First-principles data

[HSE06 ΔSCF on r2SCAN+rVV10 geometries] amorphous HfO₂ with 6.7 F atoms/nm², surface Hf atom (bonded to 5 F and O; 1.8 Å below the surface's top heavy atom) (remark: its lab check passed, but had no case like this; one small patch, and a learned potential made the glass; the surface is metastable, as it has a lower form; its calibration, in a metal, may not carry over; less sure for a transition metal in a compound): binding energy Eb of the hafnium 4f7/2 level with respect to the vacuum level on a scale anchored to one measured peak = 23.53 eV